Calculated properties

optB86b-vdW run on Ta₆FeAlGa (P-6) finished: theoretical band gap = 0.00 eV